DFT results

formula  case  theory  remark  result
an O vacancy near the interface of GeO2 on Ge(001)  2.5 Å into the amorphous GeO2 from interface 2, at a site bonded to 2 Ge, Fermi level at the VBM of Ge, against O2 molecules  r2SCAN  one site in one model; not converged with the cell's size; not checked against measurements  defect formation energy E_f for q = +1 4.48 eV
OSiO adsorption on Si-terminated MnP-type RhSi(011), axes ordered b < a < c  -  optB88-vdW//rev-vdW-DF2  the same calculation in rev-vdW-DF2 missed its lab check  energy of formation from H2O(g), SiH4(g) and H2(g) -2.85 eV
Cl at an interstitial site in amorphous Ga-Zn oxide (Ga:Zn = 5:1 at. ratio)  relative to ½Cl2 with EF at the conduction band minimum, for a site whose q = -1 configuration is chloride, Cl bridging two Ga atoms at 2.28 and 2.60 Å  HSE06  a learned potential made the glass; not checked against measurements; one site in one model  E^f (q = -1) -1.00 eV
adsorbed atomic N on Si-terminated CoSi2(111) precovered with SiCl at 5.4 × 10¹⁴ cm⁻²  slab cell with a surface area of 1.12 nm²  rev-vdW-DF2  this method missed its lab check on clean surfaces  formation energy relative to NH3(g) and H2(g) 1.68 eV